First-principles data

Task: estimate the r2SCAN result for CrN2 (space group P-6m2, #187) (remark: without LO-TO splitting).
Answer: highest Γ-point phonon frequency 1157 cm⁻¹

Task: estimate the r2SCAN result for GaLiAs2O7 (space group C2, #5) (remark: without LO-TO splitting).
Answer: highest Γ-point phonon frequency 951 cm⁻¹